Computed values

[r2SCAN+rVV10] bare Mo(110), reaction Hf(NMe2)4 → C8H23HfN4* + H* (by C-H scission; Hf(NMe2)4 = tetrakis(dimethylamido)hafnium) at a full inhibitor layer of 3-hexyne (bound by hexyne → C6H9* + ½ H2; 3.3 per nm²), 1.54 nm² cell (remark: not checked against measurements; a product has no bond to the surface, and might desorb): ΔEr for forming the adsorbed products from the non-interacting reactants = 0.09 eV
[HSE06-D3(BJ)//r2SCAN+rVV10] methylated amorphous SiO2 with 2.8 Si-CH3/nm² and 1.4 OH/nm² (model of SiOCH), reaction PH2(tBu) → C4H10P* + H* (by P-H scission, with the H going to the surface's O, opening one of the surface's Si-O bonds; PH2(tBu) = (tert-butyl)phosphine), simulation cell cross-section 1.45 nm² (remark: not checked against measurements; one patch of a glass that a learned potential made; the slab may have a lower form): ΔEr for forming the adsorbed products from the non-interacting reactants = 1.46 eV
[rev-vdW-DF2] conversion of adsorbed CH3C and adsorbed oxygen into adsorbed CH2C and adsorbed OH on Ru(10-15) (remark: not checked against measurements): surface reaction energy ΔE, each adsorbate in its own cell = -0.06 eV
[rev-vdW-DF2//r2SCAN+rVV10] clean W(110), reaction Mo(CO)6 → Mo(CO)5* + CO* at a full inhibitor layer of hexanethiol (bound by HexSH → C6H13S* + ½ H2; 6.1 per nm²), less one molecule per cell,, simulation cell cross-section 1.48 nm² (remark: not checked against measurements; the reference layer relaxed to a lower form): ΔEr for forming the adsorbed products from the non-interacting reactants = -0.71 eV
[r2SCAN+rVV10//rev-vdW-DF2] the reaction SiClF3* → SiClF2* + F* on Si-terminated C49-TiSi2(021) (axes a < c < b) (remark: not checked against measurements): surface reaction energy ΔE, each adsorbate in its own cell = -0.56 eV
[RPBE//rev-vdW-DF2] the reaction Al(C2H5)2* → Al(C2H5)* + C2H5* on Al/Ni-terminated NiAl(110) (remark: this method puts whole depositions too far uphill): surface reaction energy ΔE, each adsorbate in its own cell = 0.27 eV
[r2SCAN+rVV10] clean Rh(111), reaction MoCl5 → MoCl4* + Cl*, simulation cell cross-section 0.99 nm² (remark: not checked against measurements; r2SCAN+rVV10's magnetism here may be an artefact): annealed-surface reaction energy, separated reactants to adsorbed products = -5.43 eV
[optB88-vdW//rev-vdW-DF2] the reaction cyclo[CH2CH2CH2CH2CH2CH2CHCH]* → cyclo[CH2CH2CH2CHCH2CH2CHCH]* + H* on Ir(211) (remark: not checked against measurements): surface reaction energy ΔE, each adsorbate in its own cell = -0.26 eV
[optB88-vdW//rev-vdW-DF2] conversion of adsorbed CH3C(CH)O and adsorbed oxygen into adsorbed CH3C(C)O and adsorbed OH on Co(0001) (remark: not checked against measurements): surface reaction energy ΔE, each adsorbate in its own cell = 0.44 eV
[RPBE//rev-vdW-DF2] SiI2OH* → SiIOH* + I* on the Si-terminated tetragonal MoSi2(112) surface (remark: not checked against measurements): surface reaction energy ΔE, each adsorbate in its own cell = -0.42 eV
[rev-vdW-DF2] the reaction AlCl3F* → AlCl3* + F* on Al-terminated Al3Ti(110) (remark: this method puts whole depositions too far uphill): surface reaction energy ΔE, each adsorbate in its own cell = -0.02 eV
[r2SCAN+rVV10//rev-vdW-DF2] the reaction HCO* → CH* + O* on Si-terminated TaSi2(10-12) (remark: not checked against measurements; the surface itself rearranges): surface reaction energy ΔE, each adsorbate in its own cell = -2.02 eV